DFT results

DFT-PBEsol run on D03 Fe3Ga finished: formation energy = -0.09 eV per atom